Computed values

TeS (space group P63/mmc) was studied in PET-MAD-S 1.6 (machine-learned potential) (remark: doubtful: it relaxed to a cell whose proportions differ from the given one's by over 8%), where its volume equals 23.6 Å³/atom.

Within SOGGA11, Ag5Si (space group P-62m) is found to have a volume of 18.1 Å³/atom.

Sr2TeBr2 (space group R-3m) (under uniaxial strain of +2.25% in the [0001] direction) was studied in HSE06+D3, where its volume equals 38.3 Å³/atom.

Within PET-MAD-S 1.6 (machine-learned potential), Zn2AsBr (space group I-42d) is found to have a volume of 25.0 Å³/atom.

Within rVV10, SiBiSe3 (space group R-3) is found to have a volume of 28.1 Å³/atom.

Within DFT-PBEsol, TiHfN2O (space group I4mm) is found to have a volume of 15.5 Å³/atom.

Within DFT (LDA), Rb2NaInBr4 (space group P2/m) is found to have a volume of 32.8 Å³/atom.

Within DFT-r2SCAN, cubic antiperovskite K3OBr is found to have a volume of 28.1 Å³/atom.

LT-PtTiGe (-0.8% (001) biaxial strain) was studied in PET-OMat-S (machine-learned potential), where its volume equals 17.8 Å³/atom.

RbSr2O6I (space group R-3) was studied in SevenNet-l3i5 (machine-learned potential), where its volume equals 17.3 Å³/atom.

Within DFT-PBEsol, CaSiPAs (space group I212121) is found to have a volume of 22.2 Å³/atom.

Within PET-OMat-S (machine-learned potential), stannite HgCu2SiTe4 is found to have a volume of 28.7 Å³/atom.